{"formula": "Zr2FePd9", "sg": "P4/mmm", "case": "neutral Pd vacancy (site 2 of 4), 24-atom cell", "xc": "r2SCAN+rVV10", "N(E) within ~0.4 eV of E_F [states/eV per atom]": 0.338, "spin polarization ratio near the Fermi energy [%]": -25.28, "total spin moment per cell [μ_B]": 8.79, "largest single-site spin moment (m_max) [μ_B]": 3.685}
{"formula": "trigonal CoNiCu2", "sg": "P3m1, trigonal", "case": "Pd_Co defect, x_Pd = 25%", "xc": "hybrid DFT (HSE06)", "N(E) within ~0.4 eV of E_F [states/eV per atom]": 0.322, "spin polarization ratio near the Fermi energy [%]": -20.53, "total spin moment per cell [μ_B]": 10.21, "largest single-site spin moment (m_max) [μ_B]": 2.268}
{"formula": "monoclinic Hf2Nb2S7Te", "sg": "Cm, monoclinic", "case": "N_S defect (site 2 of 7), site fraction 1/14", "xc": "r2SCAN+D3(BJ)", "N(E) within ~0.4 eV of E_F [states/eV per atom]": 0.383}
{"formula": "triclinic Ti2Nb2C3", "sg": "P-1, triclinic", "xc": "hybrid DFT (HSE06)", "N(E) within ~0.4 eV of E_F [states/eV per atom]": 0.306}
{"formula": "tetragonal Ag7Al", "sg": "P4/mmm, tetragonal", "case": "V_Al^0 defect, supercell size: 32 atoms", "xc": "r2SCAN-L", "N(E) within ~0.4 eV of E_F [states/eV per atom]": 0.296}
{"formula": "hexagonal BaRuO3 (barium ruthenate)", "sg": "P63mc, hexagonal", "case": "F_O defect, x_F = 5.56%", "xc": "r2SCAN+SOC", "remark": "doubtful: the cells may differ in a second way, such as a distortion that only some of them made, so their differences needn't come from the stated change", "N(E) within ~0.4 eV of E_F [states/eV per atom]": 0.502}
{"formula": "rhombohedral Sc3Pt4In", "sg": "R-3m, rhombohedral", "xc": "DFT (PBEsol)", "N(E) within ~0.4 eV of E_F [states/eV per atom]": 0.514}
{"formula": "rhombohedral Ta2CSb2", "sg": "R-3m, rhombohedral", "case": "W_Ta defect, site fraction 1/14", "xc": "r2SCAN+D3(BJ)", "N(E) within ~0.4 eV of E_F [states/eV per atom]": 0.419}
{"formula": "cubic Co7Al", "sg": "Fm-3m, cubic", "case": "V_Al^0 defect, supercell size: 32 atoms", "xc": "DFT (PBEsol)", "N(E) within ~0.4 eV of E_F [states/eV per atom]": 1.351, "spin polarization ratio near the Fermi energy [%]": -54.22, "total spin moment per cell [μ_B]": 40.41, "largest single-site spin moment (m_max) [μ_B]": 1.608}
{"formula": "Ca3Ni7Zn2", "sg": "C2/m", "case": "In substituting for Zn, 1 in 6", "xc": "optPBE-vdW", "N(E) within ~0.4 eV of E_F [states/eV per atom]": 0.760}
{"formula": "monoclinic HfTiWGe6", "sg": "P2, monoclinic", "case": "V_Ge^0 defect (next to 5 Ge, 1 Hf, 1 Ti and 3 W), supercell size: 36 atoms", "xc": "hybrid DFT (HSE06)", "N(E) within ~0.4 eV of E_F [states/eV per atom]": 0.290}
{"formula": "tetragonal Ta3Ru4Al", "sg": "P4/mmm, tetragonal", "case": "Ge_Al defect, site fraction 1/4", "xc": "hybrid DFT (HSE06)", "N(E) within ~0.4 eV of E_F [states/eV per atom]": 0.342}
{"formula": "BaAuCu", "sg": "P-6m2", "xc": "DFT (PBEsol)", "remark": "doubtful", "N(E) within ~0.4 eV of E_F [states/eV per atom]": 0.409}
{"formula": "orthorhombic Sc3Si", "sg": "Pnma, orthorhombic", "case": "V_Sc^0 defect (3-fold site), supercell size: 32 atoms", "xc": "DFT (PBEsol)", "N(E) within ~0.4 eV of E_F [states/eV per atom]": 1.291}
{"formula": "cubic LaPt4Zn", "sg": "F-43m, cubic", "case": "N_i^0 defect, supercell size: 24 atoms", "xc": "optB88-vdW", "N(E) within ~0.4 eV of E_F [states/eV per atom]": 0.431}
{"formula": "monoclinic Pb8Se3S3", "sg": "C2/m, monoclinic", "xc": "DFT (PBEsol)", "N(E) within ~0.4 eV of E_F [states/eV per atom]": 0.357}